Computed values

Q: What does vdW-DF-cx give for a neutral Ta-on-Li antisite in LiNa2S4Ta in P-42m (32 atoms per supercell)?
A: The theoretical largest Eg near the Fermi energy is 1.746 eV and the theoretical gap between the highest occupied and lowest unoccupied levels is 0.763 eV.

Task: estimate the LDA result for Ge2IrTi2 in P4/mnc.
Answer: theoretical electronic band gap 0.0 eV

Task: estimate the r2SCAN+D3(BJ) result for a (010)-oriented surface of ClCsO2Rb in Cm (slab thickness = 4.9 Å) (remark: doubtful: the reference from which the result counts may be unsound).
Answer: surface energy γ 0.2 J m-2

Q: What does r2SCAN+rVV10 give for a (010)-oriented surface of HKO in P21/c (slab thickness = 9.8 Å)?
A: The surface energy γ is 0.5 J m-2.

Q: What does r²SCAN give for a neutral W vacancy (site 3 of 4) in CN5Ti2W4 in P3m1 (48-atom supercell, referenced to the pure elements)?
A: The E_form is -0.2 eV.

Task: estimate the GGA-PBEsol result for the (110) surface of MnCu3Al4 in P4/mmm (10.3 Å film) (remark: doubtful).
Answer: D(E) averaged from about 0.2 eV below to about 0.2 eV above EF 0.349 states/eV per atom

Task: estimate the LDA result for a neutral Ti interstitial in ZnTiF6 in Fm-3m (32-atom cell).
Answer: total spin magnetic moment of the cell 4 μ_B and largest local magnetic moment (spin contribution) 1.465 μ_B

Q: What does HSE give for P substituting for O (site 2 of 2) in orthorhombic perovskite O3SrZr in Pnma (P doping level: 4.17%)?
A: The theoretical largest Eg near the Fermi energy is 1.665 eV, the theoretical gap between the highest occupied and lowest unoccupied levels is 1.626 eV, the total spin magnetic moment of the cell is 1 μ_B and the largest local magnetic moment (spin contribution) is 0.489 μ_B.

Q: What does SevenNet-l3i5 (machine-learned potential) give for AlGaGe2O7 in Cc?
A: The enthalpy of formation is -2.0 eV atom⁻¹.

Task: estimate the HSEsol result for a (10-10)-oriented surface of IrNaS2 in P-3m1 (slab thickness = 6.3 Å).
Answer: theoretical electronic band gap 1.0 eV

Task: estimate the r²SCAN result for Hf3Pd2Ti in P4mm.
Answer: D(E) averaged from about 0.4 eV below to about 0.4 eV above EF 0.653 states/eV per atom

Task: estimate the TASK result for a sheet of MoO2Cl2 in Cc (1 layer).
Answer: ionization potential 8.7 eV

Task: estimate the r2SCAN+SOC result for Cr substituting for Te (3-fold site) in β-As2Te3 (1/21 substitution) (remark: doubtful: the moment doesn't fit the electron count, so bands are partly filled on this k-mesh).
Answer: total spin magnetic moment of the cell 3.381 μ_B, largest local magnetic moment (spin contribution) 3.485 μ_B and highest atom-resolved orbital moment mL in absolute value 0.001 μ_B

Task: estimate the GGA-PBEsol result for BaMgSeSO8 in R3.
Answer: V/N 13 Å³/atom

Q: What does GGA-PBEsol give for W substituting for vanadium in MgO3V in Cmcm (1/8 substitution)?
A: The ΔE_sub is 3.0 eV.

Task: estimate the r²SCAN result for the (100) surface of Ir4Ni in I4/m (14.9 Å film).
Answer: surface energy γ 3.4 J m-2

Task: estimate the HSE12+SOC result for the (110) surface of W3MoCr2 in P4/mmm (8.6 Å film).
Answer: work function φ 5.0 eV

Task: estimate the r2SCAN+D3(BJ)-ATM result for CsP2RbZn2 in P-3m1.
Answer: CBM effective mass 0.40 m_0

Q: What does GGA-PBEsol give for Ir5Ta in Cmmm?
A: The V/N is 14 Å³/atom.

Q: What does r²SCAN give for MgIr2 in P63/mmc?
A: The enthalpy of formation is -0.3 eV atom⁻¹.

Task: estimate the GGA-PBEsol result for Ti2Te3 in R-3.
Answer: D(E) averaged from about 0.4 eV below to about 0.4 eV above EF 0.711 states/eV per atom

Q: What does LDA+SOC give for Ge substituting for Al in V-phase AlSc2Si2 (1/6 substitution)?
A: The D(E) averaged from about 0.4 eV below to about 0.4 eV above EF is 0.422 states/eV per atom.

Q: What does LDA give for Co5Fe2Si in Pbam?
A: The D(E) averaged from about 0.4 eV below to about 0.4 eV above EF is 0.946 states/eV per atom, the spin polarization P close to the Fermi level is -24.86 % and the largest local magnetic moment (spin contribution) is 2.510 μ_B.

Task: estimate the HSE result for a (010)-oriented surface of C3Si2W in Imm2 (slab thickness = 4.8 Å).
Answer: D(E) averaged from about 0.2 eV below to about 0.2 eV above EF 0.098 states/eV per atom

Task: estimate the HSE result for a (100)-oriented surface of CuNiO2 in C2/m (slab thickness = 4.8 Å) (remark: doubtful: this k-mesh is coarse for a metal).
Answer: ionization potential 6.0 eV

Q: What does HSE give for the (001) surface of Ni8Sn2Sb in Immm (16.4 Å film)?
A: The theoretical electronic band gap is 0.0 eV.

Q: What does GGA-PBEsol give for B4C4Li3Na in P-6m2?
A: The enthalpy of formation is -0.3 eV atom⁻¹.

Q: What does r²SCAN give for Ni substituting for Al in Al2Yb in Fd-3m (1/16 substitution) (remark: doubtful)?
A: The D(E) averaged from about 0.4 eV below to about 0.4 eV above EF is 3.027 states/eV per atom.

Q: What does r²SCAN give for a neutral Ga-on-In antisite (site 1 of 2) in Al3Ga2In2Sb7 in P1 (28-atom supercell, referenced to the pure elements)?
A: The E_form is 0.0 eV.

Task: estimate the mBEEF result for eta2-AlCu.
Answer: D(E) averaged from about 0.4 eV below to about 0.4 eV above EF 0.202 states/eV per atom

Task: estimate the HISS result for CaNbO3 in R3c.
Answer: D(E) averaged from about 0.2 eV below to about 0.2 eV above EF 0.280 states/eV per atom

Q: What does GGA-PBEsol give for Cu6Ni3PtSc6 in P-6?
A: The V/N is 16 Å³/atom.